BiCa2O6Pd (P2_1/c) by r2SCAN => quadrupole coupling size (Bi) 60.4 MHz, highest NQR line (Bi) 9.83 MHz
GaSe2Te (Pm) by r2SCAN+rVV10 => electron mass (along b) 0.28 m_e, electron mass (along c) 0.35 m_e, electron mass (normal to the bc plane) 1.0 m_e
GeMnPd (Pnma) by r2SCAN => largest spin moment within a sphere 3.95 μB, best other order less best altermagnet -49 meV per magnetic atom
Am3Fr2O6 (C2/m) by r2SCAN => calculated band gap with spin-orbit coupling 0.00 eV
Ba2Pd3PtSn4 (P-4m2) by r2SCAN => interband ε2 (0.5 eV) 55, interband ε2 (0.75 eV) 54, interband ε2 (1 eV) 33, interband ε2 (1.25 eV) 25, interband ε2 (1.5 eV) 20, interband ε2 (2 eV) 11
Pt4Sn12Bi (Im-3) by r2SCAN => interband ε2 (3 eV) 12, interband ε2 (5 eV) 5.8
La2Ni3Si2 (C2/m) by r2SCAN => resistivity times mean free path along worst axis 25.0 ×10⁻¹⁶ Ω m²
Zr2CS MAX phase (P63/mmc) by r2SCAN => mean interband ε2 from 800 to 2500 nm 34
F6PbTh (P2/c) by r2SCAN+rVV10 shifted to the HSE06 gap => onset of direct absorption at 1 per μm 7.32 eV, calculated onset above band gap 0.18 eV, onset of direct absorption at 10 per μm 7.47 eV, direct absorption at 589 nm 0.00 per μm, efficiency of an ideal solar cell 0.5 μm thick by direct absorption 0.0 %
BiCaO3 (R-3) by r2SCAN => elastic constant (C11) 195 GPa, elastic constant (C12) 105 GPa, elastic constant (C13) 63.0 GPa, elastic constant (C33) 113 GPa, elastic constant (C44) 44.9 GPa, elastic constant (C14) 0.4 GPa
BHKO9P2Sc (P-1) by r2SCAN => hole mass (at 3° from a) 5.2 m_e, hole mass (at 13° from [01−1]) 7.3 m_e, hole mass (at 14° from [011]) 26 m_e
C5H8O7P2S2 (C2/c) by r2SCAN+rVV10 shifted to the HSE06 gap => refractive index at long wavelengths 1.78, electronic permittivity 3.17, refractive index at 589 nm 1.82, birefringence at long wavelengths 0.230, birefringence at 589 nm 0.265, Abbe number 28
NbNiSn (P6_3/mmc), Sn-119 Moessbauer spectrometry by r2SCAN => isomer shift against CaSnO3 or SnO2 (Sn) 1.45 mm/s, quadrupole splitting (Sn) -1.09 mm/s, field gradient Vzz (Sn) 13.1 ×10²¹ V/m², field gradient's asymmetry (Sn) 0.00
Ag2Au9Cu (P4/mmm) by r2SCAN => volume 17 Å³ per atom
Ag4Au4In3 (Immm) by r2SCAN => resistivity times mean free path along worst axis 14.3 ×10⁻¹⁶ Ω m²
CdKLiSe2 (P3m1) by r2SCAN+rVV10 shifted to the HSE06 gap => refractive index at 589 nm (across c) 2.42, refractive index at 589 nm (along c) 2.35
C32H22CuF2N6S4 (C2/m) by r2SCAN+rVV10 => net moment 0.0 μB per atom
Na2O4Rb (P1) by r2SCAN => nearest neighbours (O–O) 1.39 Å, nearest neighbours (Na–O) 2.21 Å, nearest neighbours (Rb–O) 2.78 Å
InMg2Pt9 (P4/mmm) by r2SCAN => plasma frequency 5.03 eV, rms Fermi velocity 4.33 ×10⁵ m/s, resistivity times mean free path 9.44 ×10⁻¹⁶ Ω m², lowest plasma frequency 4.10 eV, highest plasma frequency 5.44 eV, resistivity times mean free path along best axis 8.12 ×10⁻¹⁶ Ω m²
BiCoY4 (C2/c) by r2SCAN => magnetisation 0.001 T, spin polarisation at Fermi level 86 %
Ir2ZnGe (P4/mmm) by r2SCAN => states at the Fermi level per eV per atom of its element (Ir 5d) 0.48, states at the Fermi level per eV per atom of its element (Zn 3d) 0.005, states at the Fermi level per eV per atom of its element (Ge 4s) 0.099, states at the Fermi level per eV per atom of its element (Ge 4p) 0.12
Hf2P2Sc (P4/mbm) by r2SCAN => electrons per atom (filled shells, Sc 3d) 2.0, band centre from the Fermi level (filled shells, Sc 3d) -1.79 eV, electrons per atom (filled shells, Hf 5d) 3.2, band centre from the Fermi level (filled shells, Hf 5d) -2.72 eV, electrons per atom (filled shells, P 3p) 3.7, band centre from the Fermi level (filled shells, P 3p) -4.22 eV
Cl8CuNpTl2 (P2/m) by r2SCAN+rVV10 => net moment 0.0 μB per atom
Ga2La6N (C2/m) by r2SCAN => unscreened plasma energy of free electrons 2.36 eV, least unscreened plasma energy over polarisations 2.18 eV, lowest plasmon 9.24 eV, plasmonic quality −ε1/ε2 at 633 nm 0.18, sunlight absorbed by an opaque piece 41 %, daylight through a 10 nm film 25 %
AlBFe (Pmma) by r2SCAN => log moment slope with log volume 3.50, hydrostatic bulk modulus 183 GPa
Mo2NaO8Rb3 (P-3m1) by r2SCAN => gap slope with pressure -5.1 meV/GPa, calculated gap slope with log volume 0.15 eV, calculated least direct gap slope with log volume 0.15 eV, hydrostatic bulk modulus 29.1 GPa
CuEuFTe (P4/nmm) by r2SCAN => electron mass (in the ab plane) 0.32 m_e, electron mass (along c) 1.4 m_e
Cd4Ge5HLiO15 (P-1) by r2SCAN => elastic constant (C24) 7.2 GPa, elastic constant (C25) 0.7 GPa, elastic constant (C26) 5.3 GPa, elastic constant (C34) 20.5 GPa, elastic constant (C35) 7.8 GPa, elastic constant (C36) 5.1 GPa
InPd4Pt (Cmmm) by r2SCAN => colour CIELAB (L*) 83, colour CIELAB (a*) 1, colour CIELAB (b*) 4, colour CIELAB (C*) 4
S2SbY4 (Cmcm) by r2SCAN => elastic constant (C44) 33.7 GPa, elastic constant (C55) 46.1 GPa, elastic constant (C66) 69.2 GPa
Bi2O6PtSr (R3) by r2SCAN => energy above hull 116 meV/atom, cohesive energy 4.31 eV/atom, density 8.76 g/cm³, formation energy with spin-orbit coupling -1.328 eV/atom
Ge2Sr3Zn3 (Cmcm) by r2SCAN => permittivity at 633 nm (ε1) 4.3, permittivity at 633 nm (ε2) 17